First-principles data

When the (001) surface of Zr2CuGe4 (Cmcm) (5.6 Å film) is calculated with r²SCAN, the work function Φ is 4.11 eV. When an atomically thin sheet of tetragonal bismuth(III) oxybromide (2 ML) is calculated with r2SCAN+rVV10, the calculated band gap is 2.71 eV. As measured, bulk BiOBr (matlockite, P4/nmm) has a band gap of 2.7 eV (indirect, approximate value). We ran EV93 on a neutral vacancy on the N sublattice (site 2 of 6) in Ga3Al4BN8 (Cm) (supercell of 48 atoms) and found that its total spin magnetic moment of the cell is 0.999 Bohr magnetons and its maximum local spin moment is 0.144 Bohr magnetons. When the (110) surface of SnTe2 (Pa-3) (5.3 Å film) is calculated with vdW-DF3-opt2, the calculated band gap is 0.88 eV. When a neutral P vacancy (site 1 of 4) in In6NP4As (P3m1) (36-atom cell, from the pure elements) is calculated with PET-OMat-S (machine-learned potential), the E_f is 2.01 eV. We ran SevenNet-0 (machine-learned potential) on S substituting for O in Ba2OTe (P4/nmm) (sublattice concentration 1/8) and found that its energy of substitution is 2.00 eV. When Co4Pd5Ni4 (I4/m) is calculated with r²SCAN, the mean density of states in a window of roughly ±0.4 eV centred on E_F is 0.893 states/eV per atom, the near-E_F spin polarization is -71.40 % and the maximum local spin moment is 2.086 Bohr magnetons. We ran r²SCAN on TiCoGe2(100) (P4/nmm) (film 3.7 angstroms in thickness) (remark: doubtful) and found that its mean density of states in a window of roughly ±0.2 eV centred on E_F is 0.603 states/eV per atom. We ran GGA-PBEsol on B2 ScAu(110) (film 19.0 angstroms in thickness) and found that its surface energy σ is 1.28 J/m². We ran DFT-LDA on Mg5Au3 (I4/mcm) and found that its mean density of states in a window of roughly ±0.4 eV centred on E_F is 0.263 states/eV per atom. We ran r2SCAN+rVV10 on a neutral vacancy on the Te sublattice (site 2 of 8) in WMo2VTe8 (P3m1) (supercell of 36 atoms) and found that its calculated gap between the highest occupied and lowest unoccupied levels is 0.021 eV. We ran r²SCAN on Cu substituting for Ni in YNiSi (I41md) (1 in 10) and found that its energy of substitution is 0.38 eV.